{"compound": "Ba3SrNb2O9", "space_group": "P-3m1", "system": "(01-11) surface, ending in half a plane of BaO over Ba, from the bulk band edges", "method": "HSE06", "electron affinity [eV]": 0.1}